Simulation summary

Q: What does DFT-HSE06 give for Sr3Al2Sn2 (Immm) (r2SCAN structure, axes a < b < c)?
A: The average Fermi velocity is 5.59 ×10⁵ m/s.

Task: estimate the DFT-r2SCAN result for an O atom (bonded to 2 Ga and 1 Zn; 2.81 Å from the defect) at interstitial H (charge -1; as a hydroxyl; nearest metals Zn at 2.5 Å, Zn at 2.6 Å, Zn at 2.7 Å, Zn at 3.0 Å and Zn at 3.0 Å) in amorphous Ga-Zn oxide (Ga:Zn = 1:5) (remark: not checked against measurements; a learned potential made the glass; it may ionize in a larger cell; metals trap two of the electrons, and in HSE06 such forms are almost never as stable as charge +1; without the cell's charged background, about 0.2 eV higher per unit of positive charge; with the core hole its sign may differ).
Answer: O 1s binding energy shift without final-state effects, relative to the O average in the defect-free film 0.23 eV and ΔEB(O 1s, initial state) with respect to the same site in the defect-free cell 0.04 eV

Q: What does r2SCAN-D4//ωB97X-D3(BJ) give for gas-phase formation of the bare Se⁺ ion via e⁻ + Se(NH₂) → Se⁺ + NH₂ + 2e⁻ (remark: not checked against measurements)?
A: The thermodynamic threshold energy at 0 K is 12.52 eV.

Task: estimate the detailed balance with unit sticking on r2SCAN+rVV10//rev-vdW-DF2 result for MoO2Cl2 adsorbed on Mo/Si-terminated tetragonal MoSi2(110) (remark: the same calculation in rev-vdW-DF2 missed its lab check on binding energies).
Answer: log10 k_des (s⁻¹) at 200 °C -22.6, log10 k_des (s⁻¹) at 300 °C -15.4 and log10 k_des (s⁻¹) at 400 °C -10.4

Task: estimate the ωB97M-V/SMD//B3LYP-D4 result for the second intermediate in the aqueous cleavage of the Si-O bond of SiF3-OSi(OH)3 (a cluster model of SiO2) by HO2⁻ (keeping its O-O bond) (3 further explicit waters, etchant at 1 mol/L, associative path; at this point: adduct).
Answer: Wiberg bond index of the Si–O bond to the leaving group 0.68, intrinsic atomic orbital (IAO) charge on the Si center 2.02 e and IAO charge on the leaving O -1.03 e

Q: What does DFT (LDA) give for polar Pca2₁ Hf₀.₅Zr₀.₅O₂ containing Gd on 6.25% of cation sites together with compensating O-site vacancies on 1.56% of O sites (epitaxially strained to the (001) plane of the polar phase at +1% biaxial strain, in its own lowest-energy orientation, single Hf₁₅Zr₁₅Gd₂O₆₃ SQS) (remark: not checked against measurements)?
A: The shortest pseudocubic lattice parameter is 4.987 Å, the middle pseudocubic lattice parameter is 5.065 Å and the long-axis lattice parameter of the pseudocubic cell is 5.265 Å.

Q: What does r2SCAN + SOC + Boltzmann transport with a constant mean free path give for TaCoB2 (Pnma) (r2SCAN structure, axes b < a < c) (remark: not checked against measurements)?
A: The relative resistivity change in a transverse magnetic field (orbital effect, averaged over three axes, B times mean free path of 100 T nm) is 2.6 %, the relative resistivity change in a transverse magnetic field (orbital effect, averaged over three axes, B times mean free path of 1000 T nm) is 90 %, the ordinary (orbital) longitudinal magnetoresistance averaged over three axes at a field–mean-free-path product of 100 T nm is 0.74 % and the ordinary (orbital) longitudinal magnetoresistance averaged over three axes at a field–mean-free-path product of 1000 T nm is 16 %.

Q: What does ωB97X-D3(BJ) give for gaseous MoF4Cl (name: chlorotetrafluoromolybdenum)?
A: The center-to-ligand d_min(Mo–F) is 1.798 Å, the center-to-ligand d_max(Mo–F) is 1.868 Å, the internuclear separation R(Mo–Cl) is 2.207 Å, the minimum bond angle θ(Cl–Mo–F) is 91 °, the largest Cl–Mo–F bond angle is 114 ° and the narrowest F–Mo–F angle is 89 °.